DFT results

Q: What does PBE0-D3(BJ) on r2SCAN+rVV10 geometries give for one Ne atom in ZnSnO$_{3}$ in non-crystalline form (lowest-energy solute site in one amorphous cell, centred 2.29 Å from the nearest atom of the solute-free host, minimum solute–host separation r(Ne–O) = 2.41 Å) (remark: not checked against measurements; a learned potential made the glass)?
A: The solution energy (relative to the free gas, negative if bound) is 0.65 eV.

Q: What does r2SCAN ΔSCF give for a Zn atom (neighbours O at 1.85, 1.86 and 1.89 Å; nearest metal Ga at 2.99 Å; 2.54 Å from the defect) at an O vacancy (charge +2; the missing O was bonded to 2 In, 1 Ga and 1 Zn; nearest metals In at 2.3 Å, In at 2.5 Å, Ga at 2.5 Å, Zn at 2.5 Å and In at 3.3 Å) in amorphous 1:2:1 indium-gallium-zinc oxide (remark: not checked against measurements; a learned potential made the glass; without the cell's charged background, about 0.2 eV higher per unit of positive charge)?
A: The Zn 2p XPS binding energy shift vs. the mean over Zn atoms in the defect-free film is 0.83 eV.

Task: estimate the r2SCAN result for an In atom (bonded to 6 O at 2.16 to 2.34 Å) in amorphous 3:1:1 indium-gallium-zinc oxide (quenched sample no. 6, free of defects) (remark: such values missed their lab check, which had only other elements; a learned potential made the glass; the sign means little, as η is near 1).
Answer: ¹¹⁵In nuclear quadrupole coupling constant (C_Q) 105 MHz and η$_{Q}$ 0.99

Q: What does HSE06 give for an O vacancy with one H inside, in amorphous InSiO (cation ratio In:Si = 5:1) (mean over 5 sites with 4 In around the site, Fermi level at the conduction band minimum, against ½O2 and ½H2) (remark: a learned potential made the glass; not checked against measurements; some of its traps are shallow in r2SCAN, and may ionise in a larger cell; at some sites another trap is over 1 eV lower)?
A: The energy of formation for charge state -1 is 4.51 eV.